DFT results

tetragonal intermetallic RhAg<sub>2</sub>Zn<sub>5</sub> (I4/mmm)
functional: PET-MAD-S 1.6 (machine-learned potential)
minimum optical phonon frequency ω<sub>min</sub> at the Γ point (imaginary modes negative): 85.49 cm^-1

Ta2Rh3 (Fdd2)
functional: PBEsol
minimum optical phonon frequency ω<sub>min</sub> at the Γ point (imaginary modes negative): 81.37 cm^-1

Co4Ni (I4/m)
functional: MEAM (force field)
minimum optical phonon frequency ω<sub>min</sub> at the Γ point (imaginary modes negative): 192.2 cm^-1

tetragonal intermetallic Co<sub>2</sub>Cu<sub>2</sub>Al (I4/mmm)
functional: SevenNet-l3i5 (machine-learned potential)
remark: doubtful: it relaxed to a cell whose proportions differ from the given one's by over 8%
minimum optical phonon frequency ω<sub>min</sub> at the Γ point (imaginary modes negative): 154.4 cm^-1

orthorhombic intermetallic LaAu<sub>3</sub>Al<sub>3</sub> (Pmmn)
functional: PET-OMat-S (machine-learned potential)
minimum optical phonon frequency ω<sub>min</sub> at the Γ point (imaginary modes negative): 39.82 cm^-1

cubic BaSiF<sub>6</sub> (barium silicofluoride) (Fm-3m)
functional: PET-MAD-S 1.6 (machine-learned potential)
minimum optical phonon frequency ω<sub>min</sub> at the Γ point (imaginary modes negative): -48.52 cm^-1

rhombohedral MgTi<sub>2</sub>C (magnesium titanium carbide) (R-3m)
functional: PET-MAD-S 1.6 (machine-learned potential)
minimum optical phonon frequency ω<sub>min</sub> at the Γ point (imaginary modes negative): 141.2 cm^-1

tetragonal intermetallic Mg<sub>2</sub>Zn<sub>2</sub>Al (P4/mbm)
functional: N12
minimum optical phonon frequency ω<sub>min</sub> at the Γ point (imaginary modes negative): 80.10 cm^-1

Fe5Co4Ni (P4/m)
functional: SevenNet-0 (machine-learned potential)
remark: doubtful: it relaxed to a cell whose proportions differ from the given one's by over 8%
minimum optical phonon frequency ω<sub>min</sub> at the Γ point (imaginary modes negative): 62.94 cm^-1

MnCo3 (I4/mmm)
functional: MEAM (force field)
minimum optical phonon frequency ω<sub>min</sub> at the Γ point (imaginary modes negative): 133.5 cm^-1

orthorhombic ordered Hf<sub>0.5</sub>Ti<sub>0.5</sub>Se<sub>2</sub> (Imma)
functional: PBEsol
minimum optical phonon frequency ω<sub>min</sub> at the Γ point (imaginary modes negative): -55.63 cm^-1

Zr4CuSe4S4 (F-43m)
functional: PBEsol
minimum optical phonon frequency ω<sub>min</sub> at the Γ point (imaginary modes negative): 72.78 cm^-1